- Gd3ScO (space group Pm-3m), (110) surface, ending in half a plane of GdScO over 2 Gd: DFT (r2SCAN) average surface stress (fxx + fyy)/2 (positive in tension) 0.2 N/m